Simulation summary

1. a-GaZnO (Ga:Zn = 1:2), O atom (neighbours Zn at 1.97 Å (which has 4 O), Zn at 1.97 Å (4 O), Zn at 1.98 Å (4 O), Zn at 2.25 Å (4 O); 2.31 Å from the defect) at an O vacancy (charge 0; the missing O was bonded to 4 Zn; nearest metals Zn at 1.7 Å, Zn at 1.8 Å, Zn at 2.0 Å, Zn at 3.1 Å and Zn at 3.3 Å): r2SCAN with half a core hole (remark: such values missed their lab check; a learned potential made the glass) O K-edge XAS onset shift vs. the same atom in the defect-free structure -0.17 eV, O K-edge absorption centroid shift relative to the same atom without the defect -0.28 eV
2. a-GaZnO (Ga:Zn = 5:1), O atom (neighbours Ga at 1.87 Å (which has 4 O), Ga at 1.92 Å (4 O), Ga at 1.92 Å (4 O); 2.08 Å from the defect) at an O vacancy (charge +2; the missing O was bonded to 4 Ga; nearest metals Ga at 2.0 Å, Ga at 2.1 Å, Ga at 2.3 Å, Ga at 2.4 Å and Ga at 3.6 Å): r2SCAN with half a core hole (remark: such values missed their lab check; a learned potential made the glass) O K-edge XAS onset shift vs. the same atom in the defect-free structure 0.23 eV, O K-edge absorption centroid shift relative to the same atom without the defect -0.42 eV
3. amorphous InGaZnO4 (cooled at 270 K/ps), O atom (neighbours Ga at 1.86 Å (which has 4 O), Zn at 2.05 Å (5 O), Ga at 2.06 Å (3 O), In at 2.36 Å (5 O); 2.63 Å from the defect) at an O vacancy (charge 0; the missing O was bonded to 2 In, 1 Ga and 1 Zn; nearest metals Ga at 1.5 Å, Zn at 2.2 Å, In at 2.3 Å, In at 2.8 Å and Ga at 3.3 Å): r2SCAN with a full core hole (remark: such values missed their lab check; a learned potential made the glass) O K-edge XAS onset shift vs. the same atom in the defect-free structure -0.05 eV, O K-edge absorption centroid shift relative to the same atom without the defect -0.29 eV
4. a-InZnO (In:Zn = 1:5), O atom (of a hydroxyl; neighbours Zn at 1.97 Å (which has 5 O), Zn at 2.05 Å (5 O), Zn at 2.09 Å (5 O); H at 0.969 Å; 0.97 Å from the defect) at interstitial H (charge +1; as a hydroxyl; nearest metals Zn at 2.4 Å, Zn at 2.5 Å, Zn at 2.5 Å, Zn at 2.6 Å and Zn at 2.6 Å): r2SCAN with a full core hole (remark: such values missed their lab check; a learned potential made the glass; includes a lasting rearrangement of the glass) O K-edge XAS onset shift vs. the same atom in the defect-free structure 1.25 eV, O K-edge absorption centroid shift relative to the same atom without the defect 1.27 eV